Task: estimate the r2SCAN ΔSCF on r2SCAN+rVV10 geometries result for a surface In atom (bonded to 4 O, and to Cl of the adsorbate; 0.9 Å below the adsorbate-free surface's top heavy atom) beside reacted TaCl5 (split into Cl4Ta (on In and O) and Cl (on In)) on bare bixbyite In2O3(111) (coverage 0.56 per nm²) (remark: its lab check passed, but had no case like this; other products may be lower).
Answer: core-level In 3d5/2 binding-energy shift (relative to the substrate's own line) 0.45 eV, initial-state part of the In 3d5/2 shift (relative to the substrate's own line) 0.41 eV and final-state (screening) part of the In 3d5/2 shift (relative to the substrate's own line) 0.04 eV